Calculated properties

- As2Te5 in C2/m, neutral As-on-Te antisite (2-fold site), 35-atom cell: rVV10 D(E) averaged from about 0.4 eV below to about 0.4 eV above EF 0.282 states/eV per atom
- Pt₅Si₂Y₂ in P4/mmm, Ca-on-Y substitution (12-fold site), 1 in 8: r²SCAN D(E) averaged from about 0.4 eV below to about 0.4 eV above EF 0.375 states/eV per atom